orthorhombic Sc2Ti2Ru7As6 in Fmmm, orthorhombic
functional: DFT (r2SCAN)
cell volume per atom: 15.3 Å³ per atom

Ba4Co3O9 in Cm
functional: r²SCAN+U
density ρ: 6.30 g/cc

cubic Mg2HfSe4 in Fd-3m, cubic
functional: r²SCAN+rVV10
ΔEf: -1.35 eV/atom

Mn2CoNi in Fm-3m
functional: DFT (r2SCAN)
total magnetic moment per atom: 2.27 μB per atom